Task: estimate the HISS result for the (001) facet of pyrite-type GeN₂ (Pa3̄) (thickness t = 7.0 Å) (remark: doubtful: it includes the strain energy of another functional's geometry).
Answer: γ_surf 2.05 J/m2

Task: estimate the PBEsol result for L12-ordered Au₃Cu.
Answer: cell length a 3.975 Å
When Au3Cu (Pm-3m) is measured, a = 3.985 Å (cP4).

Q: What does rev-vdW-DF2 give for the V(Cd)× defect (site 1 of 5) in triclinic Pb₂Cd₅Te₇ (P1) (28-atom supercell, referenced to the pure elements) (remark: doubtful: it includes the strain energy of another functional's geometry)?
A: The energy of formation is 1.35 eV.

Task: estimate the EAM (force field) result for monoclinic CoNiPtCu₄ (C2/c).
Answer: K_0 165 GPa